DFT results

* trigonal Li3LuP2 (No. 164): r²SCAN formation energy -1.10 eV/atom
* rhombohedral MnV3O6 (No. 146): r2SCAN+rVV10 formation energy -2.57 eV/atom
* orthorhombic TlPrHgTe3 (No. 62): HSE (remark: 4f levels left out) theoretical smallest direct band-gap energy E_g,dir 1.77 eV
* Li3Tc2O8 (R-3m): GGA-PBE formation energy -1.67 eV/atom